DFT results

formula  space group  system  observed  functional  remark  result
lead(II) oxide  P63mc, #186  -  PbO (phase not stated): formation enthalpy = -217.32 kJ/mol (298.15 K)  r2SCAN+rVV10  -  enthalpy of formation -1.2 eV/atom
Al1 Au1 Ca1 Sr1  Amm2, #38  (010)-oriented surface, 8.7 Å thick film  -  WC  doubtful: it includes the strain energy of another functional's geometry  surface energy 0.7 J/m²
Cd1 Se2 Te2 Zn3  P3m1, #156  Hg_Cd, 1 out of 4  -  r2SCAN+D3(BJ)  doubtful: it includes the strain energy of another functional's geometry  ΔE_sub 0.8 eV
LiTaRuSi  F-43m  neutral Si-on-Ru antisite, 32-atom cell  -  TPSS  -  computed E_LUMO − E_HOMO 0.000 eV
Co1 Fe1 Zn1  I4mm, #107  (100)-oriented surface, 11.4 Å thick film  -  PBEsol  -  workfunction 4.0 eV
InGaN2  Cc  Cd substituting for In (site 1 of 2), 1 in 12  -  DD-r2SCANH  doubtful  total spin moment per cell 1 μB
ScAlO3 perovskite  Pnma  (100) surface, 5.2 Å film  -  LDA  doubtful: it includes the strain energy of another functional's geometry  surface energy 2.0 J/m²
LaAl4  I4/mmm  neutral Al vacancy (5-fold site), 25-atom cell, La-rich  -  HSE06  doubtful: it includes the strain energy of another functional's geometry  defect formation enthalpy ΔH_f -0.2 eV